{"formula": "InGaZnO₄ (amorphous, quench rate = 3 K/ps)", "case": "In atom (with a share of the trapped electrons; neighbours O at 2.10, 2.25, 2.42 and 2.45 Å; nearest metal Ga at 2.66 Å; 3.48 Å from the defect) at interstitial H (charge -1; as a hydroxyl; nearest metals Ga at 2.4 Å, Zn at 2.5 Å, Zn at 2.9 Å, Zn at 2.9 Å and Ga at 3.1 Å)", "xc": "r2SCAN ΔSCF", "remark": "not checked against measurements; a learned potential made the glass; metals trap two of the electrons, and in HSE06 such forms are almost never as stable as charge +1; without the cell's charged background, about 0.2 eV higher per unit of positive charge", "In 3d core-level binding energy shift relative to the In average in the defect-free film [eV]": -0.43}